F on O's site in amorphous In-Ga-Zn oxide (In:Ga:Zn = 3:1:2), mean over sites by HSE06 (relaxed in HSE06) (remark: a learned potential made the glass; not checked against measurements; the sites that gave a value needn't be typical) -> O vacancy filling energy relative to ½F₂ (q = 0 empty, q = +1 filled, EF at the CBM, negative if exothermic) -4.33 eV, O vacancy filling energy relative to ½F₂ (q = +2 empty, q = +1 filled, EF at the CBM, negative if exothermic) -4.30 eV
F on O's site in amorphous In-Ga-Zn oxide (In:Ga:Zn = 10:1:1), at an O site originally bonded to Ga at 1.86 Å, Ga at 1.87 Å, Zn at 1.97 Å by HSE06 (relaxed in HSE06) (remark: a learned potential made the glass; not checked against measurements; one site in one model) -> O vacancy filling energy relative to ½F₂ (q = 0 empty, q = +1 filled, EF at the CBM, negative if exothermic) -5.27 eV, O vacancy filling energy relative to ½F₂ (q = +2 empty, q = +1 filled, EF at the CBM, negative if exothermic) -3.46 eV